hexagonal Y10Ga3As3 (space group P-62m), neutral V_Y defect (3-fold site), 32-atom host supercell, chemical potentials taken from the elemental phases by r2SCAN+D3(BJ) → ΔEf 2.6 eV
TiMo7 (space group P4/mmm), neutral Mo vacancy (site 4 of 4), 32-atom cell, Ti-rich by SG4 (remark: doubtful: it includes the strain energy of another functional's geometry) → ΔEf 3.8 eV